Calculated properties

When V_Ni (q = 0) (12-fold site) in zirconium nickel arsenide ZrNi5As (space group No. 123) (28-atom supercell) is calculated with PBEsol, the DOS within ~0.4 eV of EF is 0.468 states/eV per atom.

When Rh5Te8 (space group P-3m1) is calculated with LDA, the DOS within ~0.4 eV of EF is 0.584 states/eV per atom.

We ran LDA on Hf_Al in B2 cobalt monoaluminide (doped with 12.5% hafnium) and found that its DOS within ~0.4 eV of EF is 0.563 states/eV per atom and its largest local magnetic moment (spin contribution) is 0.000 μB.

When V_Ta (q = 0) in tantalum tungsten selenide TaWSe4 (space group No. 187) (24-atom supercell) is calculated with LDA, the DOS within ~0.4 eV of EF is 0.265 states/eV per atom.

When a neutral In-on-Cr antisite in AuInCr4S8 (space group F-43m) (28-atom cell) is calculated with PBEsol (remark: doubtful: the moment doesn't fit the electron count, so bands are partly filled on this k-mesh), the DOS within ~0.4 eV of EF is 0.239 states/eV per atom, the spin polarization near EF is 74.68 %, the total spin moment per cell is 20.86 μB and the largest local magnetic moment (spin contribution) is 2.737 μB.

When Zn substituting for Cu in Cu2HgGeS2Te2 (space group Fmm2) (1 in 8) is calculated with r2SCAN-L, the DOS within ~0.4 eV of EF is 0.159 states/eV per atom.

When Pt_Ni (site 1 of 3) in Ni7Sn intermetallic (space group No. 187) (substitution level 1/21) is calculated with HSE06, the DOS within ~0.4 eV of EF is 0.341 states/eV per atom, the spin polarization near EF is -22.82 %, the total spin moment per cell is 14.72 μB and the largest local magnetic moment (spin contribution) is 0.909 μB.

We ran r2SCAN+D3(BJ)+SOC on Hf5C3Sn2 (space group C2/m) and found that its DOS within ~0.4 eV of EF is 0.263 states/eV per atom.

When the strontium gold phosphide SrAuP (space group No. 187) is calculated with HSE03, the DOS within ~0.4 eV of EF is 0.184 states/eV per atom.

We ran r2SCAN on Mn_Pd (site 2 of 2) in D024 TiPd3 (space group No. 194) (substitution level 1/36) and found that its DOS within ~0.4 eV of EF is 0.480 states/eV per atom, its spin polarization near EF is -24.81 %, its total spin moment per cell is 2.854 μB and its largest local magnetic moment (spin contribution) is 4.008 μB.

When V_Ti (q = 0) in TiCrCo2 intermetallic (space group No. 123) (32-atom supercell) is calculated with PBEsol, the DOS within ~0.4 eV of EF is 0.916 states/eV per atom, the spin polarization near EF is 62.76 %, the total spin moment per cell is 29.15 μB and the largest local magnetic moment (spin contribution) is 2.118 μB.

We ran r2SCAN on Si substituting for Sn (site 4 of 4) in Au5Cu3Sn8 (space group P-3m1) (1 in 24) and found that its DOS within ~0.4 eV of EF is 0.335 states/eV per atom.

When Cu_Mg in Mg2In9Sn intermetallic (space group No. 123) (substitution level 1/4) is calculated with PBEsol, the DOS within ~0.4 eV of EF is 0.433 states/eV per atom.

When Zr4Pt2NiPd intermetallic (space group No. 6) is calculated with LAK, the DOS within ~0.4 eV of EF is 0.725 states/eV per atom.

When Ga_Cu (site 1 of 2) in MnAu3Cu4 intermetallic (space group No. 51) (substitution level 1/16) is calculated with r2SCAN, the DOS within ~0.4 eV of EF is 0.326 states/eV per atom, the spin polarization near EF is -14.41 %, the total spin moment per cell is 17.39 μB and the largest local magnetic moment (spin contribution) is 4.217 μB.

When Ba2ZnIn intermetallic (space group No. 139) is calculated with r2SCAN, the DOS within ~0.4 eV of EF is 0.740 states/eV per atom, the modulus of rigidity (Hill average) is 14.89 GPa, the Young's modulus (Voigt–Reuss–Hill average) is 36.96 GPa, the single-crystal elastic constant C11 is 46.73 GPa, the single-crystal elastic constant C12 is 7.73 GPa and the single-crystal elastic constant C13 is 16.94 GPa.

When V_Ni (q = 0) (site 4 of 4) in Hf2Ni9Al intermetallic (space group No. 123) (48-atom supercell) is calculated with AM05, the DOS within ~0.4 eV of EF is 0.742 states/eV per atom.

When Ti_Si (q = 0) (3-fold site) in scandium cobalt titanium silicide ScCoTiSi2 (space group No. 12) (30-atom supercell) is calculated with r2SCAN+rVV10, the DOS within ~0.4 eV of EF is 0.639 states/eV per atom.

When Ar_i (q = 0) in Mg14AlSn intermetallic (space group No. 38) (32-atom supercell) is calculated with r2SCAN-L, the DOS within ~0.4 eV of EF is 0.382 states/eV per atom.

We ran optB88-vdW on Rh4Ni intermetallic (space group No. 12) and found that its DOS within ~0.4 eV of EF is 1.489 states/eV per atom, its spin polarization near EF is -4.92 % and its largest local magnetic moment (spin contribution) is 0.339 μB.

We ran r2SCAN on V_Rh (q = 0) (site 3 of 4) in Ti2MoRh9 intermetallic (space group No. 123) (48-atom supercell) and found that its DOS within ~0.4 eV of EF is 0.712 states/eV per atom.

When V_Ca (q = 0) (site 1 of 2) in calcium palladium arsenide Ca3Pd2As4 (space group No. 12) (36-atom supercell) is calculated with r2SCAN+SOC (remark: doubtful), the DOS within ~0.4 eV of EF is 0.373 states/eV per atom.

We ran r2SCAN on ZrAgCu intermetallic (space group No. 187) and found that its DOS within ~0.4 eV of EF is 0.623 states/eV per atom.

We ran OFR2 on the zirconium titanium germanide ZrTi5Ge3 (space group No. 38) and found that its DOS within ~0.4 eV of EF is 0.724 states/eV per atom.

When Ni_Si (6-fold site) in titanium cobalt silicide TiCoSi4 (space group No. 166) (substitution level 1/16) is calculated with HSE06, the DOS within ~0.4 eV of EF is 0.325 states/eV per atom.

We ran rev-vdW-DF2 on a neutral Y vacancy in Y2Pt2Bi (space group P4/mbm) (30-atom cell) and found that its DOS within ~0.4 eV of EF is 0.455 states/eV per atom.

We ran HSE06 on BaYMnS4 (space group P21/m) and found that its DOS within ~0.4 eV of EF is 0.068 states/eV per atom, its spin polarization near EF is 99.50 % and its largest local magnetic moment (spin contribution) is 3.654 μB.

When Zr_Ta in L12 TaRh3 (space group No. 221) (substitution level 1/8) is calculated with TPSS, the DOS within ~0.4 eV of EF is 0.627 states/eV per atom.

We ran PBEsol on V_C (q = 0) in scandium iron cobalt carbide ScFeCo2C (space group No. 123) (30-atom supercell) and found that its DOS within ~0.4 eV of EF is 0.923 states/eV per atom, its spin polarization near EF is -37.43 %, its total spin moment per cell is 9.148 μB and its largest local magnetic moment (spin contribution) is 1.264 μB.

We ran r2SCAN on Cu10Sn5Te13I2 (space group Cm) (middle pair) (remark: doubtful: the average over energy may be far from the value at the Fermi level itself, and can even change the other way) and found that its DOS within ~0.4 eV of EF is 0.168 states/eV per atom.

We ran HSE06 on Mo_Ti in Ti3Ni intermetallic (space group No. 223) (substitution level 1/24) and found that its DOS within ~0.4 eV of EF is 0.800 states/eV per atom.

We ran r2SCAN on Pb substituting for Bi in In3Bi3Se8 (space group R-3m) (1 in 6) and found that its DOS within ~0.4 eV of EF is 0.198 states/eV per atom.